First-principles data

With r2SCAN ΔSCF on r2SCAN+rVV10 geometries, we obtain for a Si atom (in C3H9Si; bonded to 3 C, and to O of the surface) of reacted SiHMe3 (split into C3H9Si (on O) and H (on Si)) on amorphous SiO₂ after drying, with 1.4 free OH/nm² and exposed, strained Si centers (coverage = 0.69/nm2) (remark: not checked against measurements; one small patch, and a learned potential made the glass; the surface is metastable, as it has a lower form; other products may be lower) a core-level Si 2p3/2 binding-energy shift (relative to Si bonded to H and 3 C in gaseous SiHMe3) of 0.59 eV, an initial-state part of the Si 2p3/2 shift (relative to Si bonded to H and 3 C in gaseous SiHMe3) of 1.22 eV and a final-state (screening) part of the Si 2p3/2 shift (relative to Si bonded to H and 3 C in gaseous SiHMe3) of -0.63 eV.